4H-SiC (P63mc), Si on C's site next to a vacancy of C, 4H polytype, charge +1, spin 1/2, on the quasi-cubic site of C and the quasi-cubic site of C, about C1 symmetry, nucleus: Si with 2 C at 1.89 Å and 2 Si at 2.20 to 2.56 Å, 3.2 Å from the atom with the most spin | DD-PBE0 on HSE06 geometries (remark: the isotropic part lacks core polarization) | isotropic hyperfine constant a(²⁹Si) -187 MHz | ²⁹Si anisotropic hyperfine parameter b (with A∥ = a + 2b) -10.3 MHz
amorphous In-Ga-Zn-O (In:Ga:Zn = 2:1:3), O atom (bonded to 1 In, 1 Ga and 2 Zn; to 1 In, 1 Ga and 1 Zn without the defect; 2.15 Å from the defect) at an O vacancy (charge +2; the missing O was bonded to 1 In, 1 Ga and 2 Zn; nearest metals Zn at 1.8 Å, In at 2.1 Å, Zn at 2.5 Å, Ga at 2.7 Å and Zn at 3.1 Å) | HSE06 on r2SCAN geometries (remark: such values missed their lab check; a learned potential made the glass; includes a lasting rearrangement of the glass) | electric quadrupole coupling constant C_Q of the O-17 nucleus 3.18 MHz
h-boron nitride, Cl incorporated on the N sublattice (Cl$_{N}$), with the pure elements as reservoirs | HSE06 (remark: not checked against measurements) | formation energy (E$_F$ = E$_g$/2) 7.61 eV | favoured charge state with the Fermi energy at the middle of the band gap 0.00 e | formation energy (charge +2, Fermi level at VBM) 3.30 eV | formation energy (charge +1, Fermi level at VBM) 5.42 eV | formation energy (charge 0, Fermi level at VBM) 7.61 eV | formation energy (charge -2, Fermi level at VBM) 17.58 eV
aqueous [Zn(NH2OH)(H2O)5]²⁺, octahedral, singlet, ligand bound by 1 amine N, protonated at O on N; ligand, in any protonation state: hydroxylamine | ωB97M-V/SMD//B3LYP-D4 with no outer waters (remark: a structure keeps a stray imaginary mode) | Zn–N(amino) WBI 0.15 | lowest Zn–H2O bond order (Wiberg) 0.10 | greatest Zn–O$_w$ Wiberg index among the water ligands 0.11
β-silicon nitride, Ge incorporated on the N sublattice (Ge$_{N}$), charge 0, spin 1/2, on the N site with 3 Si at a mean 1.73 Å, about C3h symmetry, nucleus: Ge with 3 Si at 2.14 Å, part of the defect and with the most spin | r2SCAN on HSE06 geometries (remark: this charge is never the stable one; the isotropic part lacks core polarization) | a$_{iso}$(⁷³Ge) -15.8 MHz | b(⁷³Ge) (hyperfine tensor with A∥ = a + 2b) -36.0 MHz
bare (110) face of NiAl, surface Ni atom (bonded to 6 Al and 4 Ni, and to P of the adsorbate; 0.1 Å above the adsorbate-free surface's top heavy atom) beside intact adsorbed PCl3, coverage 1.08 per nm² | RPBE ΔSCF on r2SCAN+rVV10 geometries (remark: its lab check passed, but had no case like this; at best metastable, as a reacted form is lower) | Ni 2p3/2 XPS peak position on a Fermi-referenced binding-energy scale calibrated with one measured line 853.29 eV | binding energy offset of the nickel 2p3/2 photoemission peak from the substrate's own peak 0.42 eV
the reaction Mo(N(CH3)2)4* → Mo(CH3NCH2)(N(CH3)2)3* + H* on Mo(110) precovered with 24.0 B per nm², 1.75 nm² cell | RPBE//rev-vdW-DF2 (remark: the search may have missed a lower arrangement of the layer) | activation energy from the adsorbed reactant 0.94 eV | reverse E$_a$ relative to isolated adsorbed products 2.05 eV | apparent activation energy relative to the gas-phase reactant -0.04 eV
Si-O bond breaking by HF$_2$⁻(aq) in SiO$_2$ modeled as a Si(OSiH$_3$)$_3$-OSiH$_3$ cluster, 3 further explicit waters, etchant at 1 mol/L, associative path | r2SCAN-D4/SMD//B3LYP-D4 (remark: this method missed its lab check; the change with temperature is unreliable) | log10 of the Eyring rate constant per bond (s⁻¹) at 80 °C and 1 M etchant 2.9
[Ru(C$_6$H$_5$O)(H$_2$O)$_5$]²⁺(aq), octahedral, doublet, ligand bound by 1 phenolic O; ligand, in any protonation state: phenolate | ωB97M-V/SMD//B3LYP-D4 with no outer waters | Wiberg bond order from Ru to the ligand's phenolic O 0.72 | lowest Ru–H2O bond order (Wiberg) 0.30 | greatest Ru–O$_w$ Wiberg index among the water ligands 0.37
C$_2$H$_6$(a) → C$_2$H$_5$(a) + H(a) on the Ru(0001) facet | RPBE//rev-vdW-DF2 | apparent activation energy relative to the gas-phase reactant 1.12 eV
vitreous HfSiO$_4$, reaction Hf-O + NH3 → Hf-NH2 + H-O of one molecule with one Hf-O bond, lowest found in a search over such bonds | rev-vdW-DF2 on r2SCAN+rVV10 geometries (remark: barely checked against measurements; a learned potential made the glass; probably about 0.2 eV too low, to judge by coupled cluster on molecules; the search is unsure in glasses with a metal; the attacked bond doesn't fully break) | energy of the transition state with respect to the separated reactants (free molecule and glass) -0.14 eV
Fe-doped polar orthorhombic ZrO$_2$ (Pca2₁) with Fe on 6.25% of cation sites and charge-compensating vacancies on 1.56% of O sites, stress-free, one quasi-random Zr30Fe2O63 cell, uniform polarization reversal through the tetragonal structure | r2SCAN+rVV10 (remark: not checked against measurements) | energy barrier to polarisation reversal, ΔE$_b$ 34.3 meV per formula unit | E$_{reversed}$ − E$_{initial}$ (dopants fixed in place) 24.6 meV per formula unit | ferroelectric polarization P$_s$ along c, half of the total reversal 2P_s 47.2 μC/cm²